r²SCAN+rVV10 predicts that O_1 on Au(111) has a shortest interatomic distance to Au at the equilibrium adsorption site (lowest in energy) of 2.12 Å, a h$_{ad}$ at the global-minimum site (zero at the clean surface's outermost atom) of 1.07 Å, a Bader charge at the lowest-energy site of -0.83 e, an abs(m$_s$) of the adatom from Hirshfeld partitioning, lowest-energy adsorption site of 0.00 μB and an energy in the hcp hollow less that in the fcc hollow of 0.284 eV.